Simulation summary

- CdSn$_3$Se$_4$(10$\bar{1}$0) slab (space group R$\bar{3}$m, no. 166), 3.6-Å-thick slab: PBEsol (remark: doubtful: the gap is so narrow that the bands may be crossed or inverted) calculated minimum direct energy gap 0.074 eV
- FrLiHgS2 (space group I-4m2): PET-MAD-S 1.6 (machine-learned potential) E$_f$ -1.0 eV atom⁻¹
- Y$_6$GeTe$_3$Se$_2$(010) slab (space group C2/m, no. 12), 6.2-Å-thick slab: r2SCAN N(E) within ~0.2 eV of E$_F$ 0.466 states/eV per atom
- PdAuIn$_4$(101) slab (space group P4/mmm, no. 123), 11.1-Å-thick slab: HSE06 (remark: doubtful: it includes the strain energy of another functional's geometry) surface energy per unit area 0.8 J m⁻²